With DFT-PBEsol, we obtain for PdNi2Ga (space group P4/mmm) ((110)-plane biaxial strain: -1.6%) a magnetic moment of 0.17 μB/atom.
Calculations on Mg3YZn4 (space group P4/mmm) with OFR2 yield a mean density of states in a window of roughly ±0.2 eV centred on E_F of 0.412 states/eV per atom.
With DFT-r2SCAN, we obtain for wurtzite BeO a unit-cell parameter a of 2.694 angstrom, a c lattice constant of 4.376 angstrom, a crystallographic density D_x of 3.019 g/cc, a mean nearest-neighbour distance of 1.645 angstrom and a mean bond length at the O site for 4-fold coordination of 1.647 angstrom. In the lab, it shows a = 2.7 Å (hP4) and a density of 3.01 g/cm³ (wurtzite, X-ray density).
Calculations on Mg3Zn4Se7 (space group R3m) with DFT-PBEsol yield a Debye temperature Θ_D from the average sound velocity of 251.3 K.